Ca2RuInN (P4/mmm) by r²SCAN -> width of the hyperbolic region 0.16 eV, average interband ε₂ between 800 and 2500 nm 37
CaPtCuGe<sub>2</sub> (No. 119) by r²SCAN -> width of the hyperbolic region 0.00 eV, average interband ε₂ between 800 and 2500 nm 22
La<sub>2</sub>Au<sub>3</sub>Ga<sub>4</sub>Sn (No. 115) by r²SCAN -> width of the hyperbolic region 0.00 eV, average interband ε₂ between 800 and 2500 nm 30
La<sub>2</sub>Ni<sub>4</sub>AgGe<sub>3</sub> (No. 115) by r²SCAN -> width of the hyperbolic region 0.00 eV, average interband ε₂ between 800 and 2500 nm 28
LaMgRh2Ga2 (P-3m1) by r²SCAN -> width of the hyperbolic region 0.00 eV, average interband ε₂ between 800 and 2500 nm 32
ScMgRh<sub>2</sub>Ga<sub>2</sub> (No. 164) by r²SCAN -> width of the hyperbolic region 0.00 eV, average interband ε₂ between 800 and 2500 nm 31
ScTi<sub>3</sub>N<sub>4</sub> (No. 65) by r²SCAN -> width of the hyperbolic region 0.00 eV, average interband ε₂ between 800 and 2500 nm 9.8
TaNb6Sb (Amm2) by r²SCAN -> width of the hyperbolic region 0.00 eV, average interband ε₂ between 800 and 2500 nm 59